yttrium gold germanide (Y2AuGe2) (P4/mbm, no. 127) by DFT-r2SCAN → reflectance (450 nm) 46 %, reflectance (550 nm) 50 %, reflectance (633 nm) 50 %, reflectance (650 nm) 49 %
potassium strontium cadmium antimonide (K2SrCdSb2) (Pmc21, no. 26) by DFT-HSE06 → calculated band gap 0.9 eV
FePt8Al2 intermetallic (C2/m, no. 12) by DFT-r2SCAN → sizes of spin moments (with spin-orbit coupling, Fe) 3.44 μB, net spin moment (with spin-orbit coupling) 3.96 μB per formula unit
C7H7Cl2NO2S (P-1, no. 2) by r2SCAN+rVV10 → mean Bader basin volume (C) 10.0 Å³, mean Bader basin volume (H) 5.6 Å³, mean Bader basin volume (O) 18.2 Å³, mean Bader basin volume (N) 13.7 Å³, mean Bader basin volume (S) 5.6 Å³, mean Bader basin volume (Cl) 28.1 Å³